Calculated properties

r2SCAN+D3(BJ) predicts that a neutral Ag$_{i}$ center in monoclinic SrAg$_4$Ge$_2$ (space group No. 10) (28-atom supercell) has a density of states within about 0.4 eV of the Fermi level of 0.302 states/eV per atom.

r2SCAN gives an Au$_{Zn}$ center (next to 4 Sc, 3 Zn and 4 Zr) in rhombohedral Sc$_2$Zr$_3$Zn$_2$ (space group No. 160) (on 1 of 8 sublattice sites) (remark: doubtful: the average over energy may be far from the value at the Fermi level itself, and can even change the other way) a density of states within about 0.4 eV of the Fermi level of 0.668 states/eV per atom.

HISS predicts that a Ni$_{Al}$ center in rhombohedral BaCaCuAl (space group No. 160) (on 1 of 7 sublattice sites) has a density of states within about 0.4 eV of the Fermi level of 0.699 states/eV per atom.

HSE06 predicts that a neutral v$_{Ta}$ center in tetragonal TaCuGe$_2$ (space group No. 129) (32-atom supercell) has a density of states within about 0.4 eV of the Fermi level of 0.210 states/eV per atom.

PBEsol predicts that monoclinic HfTi$_2$Si$_3$ (space group No. 5) has a density of states within about 0.4 eV of the Fermi level of 0.413 states/eV per atom, a shear modulus (Hill average) of 97.61 GPa, a Young's modulus (Hill average) of 242.2 GPa, a highest zone-centre vibration of the computed cell of 468.2 cm⁻¹, an energy of mixing from TiSi and HfSi in the Cmcm structure of 22.20 meV/atom and a Poisson's ratio (Hill average) of 0.241.

r2SCAN gives hexagonal BaPd$_3$Ga$_2$ (space group No. 191) a density of states within about 0.4 eV of the Fermi level of 0.299 states/eV per atom.

LDA predicts that rhombohedral Ti$_6$VMoC$_4$ (space group No. 160) has a density of states within about 0.4 eV of the Fermi level of 0.776 states/eV per atom.

r2SCAN+SOC predicts that a S$_{Se}$ center in orthorhombic Ti$_3$NSe (space group No. 63) (on 1 of 6 sublattice sites) has a density of states within about 0.4 eV of the Fermi level of 0.586 states/eV per atom.